Calculated properties

Q: What does DFT (PBEsol) give for Zn2STe (P3m1)?
A: The B0 is 60 GPa.

Q: What does DFT (PBEsol) give for K₂ClF (No. 123)?
A: The B0 is 23 GPa.

Task: estimate the DFT (PBEsol) result for ordered Sc₀.₅Al₀.₅N (No. 166).
Answer: B0 233 GPa

Task: estimate the DFT (LDA) result for Ba₃CdF₈ (No. 221).
Answer: B0 82 GPa

Task: estimate the DFT (r2SCAN) result for rock-salt SnAs (Fm-3m).
Answer: B0 72 GPa

Task: estimate the DFT (PBEsol) result for Zr3TiNi4Sn4 (P-43m).
Answer: B0 135 GPa

Task: estimate the PET-OMat-S (machine-learned potential) result for rock salt YAs.
Answer: B0 74 GPa

Q: What does DFT (PBEsol) give for AlBP₂ (No. 160) ([0001] axis strained uniaxially by -0.8%)?
A: The B0 is 111 GPa.

Task: estimate the SCAN result for ZrPtGe (F-43m).
Answer: B0 165 GPa

Task: estimate the DFT (LDA) result for KSnP (No. 186).
Answer: B0 35 GPa

Q: What does PET-OMAD-S (machine-learned potential) give for ScAlIn₂ (No. 123)?
A: The B0 is 69 GPa.

Task: estimate the DFT (PBEsol) result for inverse perovskite Ti₃InC.
Answer: B0 160 GPa

Q: What does DFT (PBEsol) give for B2 LiAg?
A: The B0 is 52 GPa.

Task: estimate the DFT (r2SCAN) result for Hf₂TaC₃ (No. 164).
Answer: B0 277 GPa

Task: estimate the DFT (PBEsol) result for ordered Sc₀.₇₅Al₀.₂₅N (No. 44).
Answer: B0 175 GPa

Task: estimate the MACE-MPA-0 (machine-learned potential) result for Ti₂RuAl (No. 123).
Answer: B0 126 GPa

Task: estimate the AM05 result for face-centered cubic Li.
Answer: B0 13 GPa
Measurements on Li (Im-3m) find a bulk modulus of 11.556 GPa (isothermal, piston-cylinder compression).

Task: estimate the PET-OMAD-S (machine-learned potential) result for LaSnPb2 (P4/mmm).
Answer: B0 48 GPa

Task: estimate the DFT (LDA) result for PdHg₂ (No. 123).
Answer: B0 102 GPa

Q: What does DFT (r2SCAN) give for Ru₂RhPt (No. 139)?
A: The B0 is 309 GPa.

Task: estimate the DFT (PBEsol) result for c-BP ((001) biaxial strain, ε = +3%).
Answer: B0 142 GPa
In experiments on unstrained BP (diamond-like, F-43m), the bulk modulus is 174 GPa.

Q: What does PET-OMat-S+D3(BJ) (machine-learned potential) give for Cu₂InScO₄ (No. 166)?
A: The B0 is 134 GPa.

Task: estimate the PET-OMAD-S (machine-learned potential) result for ordered CdSe₀.₅Te₀.₅ (No. 160).
Answer: B0 44 GPa

Task: estimate the DFT (PBEsol) result for ZnO (F-43m) (at 6 GPa).
Answer: B0 173 GPa
As measured, ZnO (wurtzite, P63mc) at ambient pressure has a bulk modulus of 144 GPa (Voigt average from measured single-crystal stiffnesses).